First-principles data

Sb-doped monoclinic Hf$_{0.5}$Zr$_{0.5}$O$_{2}$ (P21/c) with Sb on 18.8% of cation sites and charge-compensating vacancies on 4.69% of O sites, cell and ions relaxed to zero stress, single Hf$_{13}$Zr$_{13}$Sb$_{6}$O$_{61}$ SQS cell
functional: r²SCAN+rVV10
monoclinic angle β: 98.2 degrees
volume per cation site: 35.86 Å3

Ba-doped monoclinic Hf$_{0.75}$Zr$_{0.25}$O$_{2}$ (P21/c) with Ba on 3.12% of cation sites and charge-compensating vacancies on 1.56% of O sites, cell and ions relaxed to zero stress, single Hf$_{23}$Zr$_{8}$BaO$_{63}$ SQS cell
functional: r²SCAN+rVV10
monoclinic angle β: 98.9 degrees
volume per cation site: 34.68 Å3

Sm-doped monoclinic Hf$_{0.5}$Zr$_{0.5}$O$_{2}$ (P21/c) with Sm on 18.8% of cation sites and charge-compensating vacancies on 4.69% of O sites, cell and ions relaxed to zero stress, single Hf$_{13}$Zr$_{13}$Sm$_{6}$O$_{61}$ SQS cell
functional: r²SCAN+rVV10
monoclinic angle β: 98.2 degrees
volume per cation site: 36.09 Å3

monoclinic ZrO$_{2}$, space group P21/c, pinned to the (101) surface mesh of the polar phase at -1% biaxial strain, own lowest-energy film orientation
functional: r²SCAN+rVV10
remark: the monoclinic phase is strongly distorted
monoclinic angle β: 94.5 degrees
volume per cation site: 35.53 Å3
σ$_{in}$-plane, mean (+ tensile, − compressive): 1.4 GPa

Ce-doped m-Hf$_{0.5}$Zr$_{0.5}$O$_{2}$ (P21/c), 6.25 cat% Ce, epitaxially strained to the (001) plane of the polar phase at +3% biaxial strain, in its own lowest-energy orientation, single Hf$_{15}$Zr$_{15}$Ce$_{2}$O$_{64}$ SQS
functional: r²SCAN+rVV10
monoclinic angle β: 99.3 degrees
volume per cation site: 35.77 Å3
σ$_{in}$-plane, mean (+ tensile, − compressive): 3.8 GPa

P21/c-phase HfO$_{2}$ with 3.12% of the cation sites taken by Al and 1.56% of the anion sites taken by F, cell and ions relaxed to zero stress, single Hf$_{31}$AlO$_{63}$F SQS cell
functional: r²SCAN+rVV10
monoclinic angle β: 99.2 degrees
volume per cation site: 34.19 Å3

monoclinic HfO$_{2}$, space group P21/c, pinned to the (101) surface mesh of the polar phase at +2% biaxial strain, own lowest-energy film orientation
functional: r²SCAN+rVV10
monoclinic angle β: 94.7 degrees
volume per cation site: 32.39 Å3
σ$_{in}$-plane, mean (+ tensile, − compressive): -12.0 GPa

monoclinic (P21/c) ZrO2 with K on 6.25% of the cation sites and compensating vacancies on 4.69% of the O sites, stress-free, one quasi-random Zr30K2O61 cell
functional: r²SCAN+rVV10
monoclinic angle β: 98.7 degrees
volume per cation site: 35.35 Å3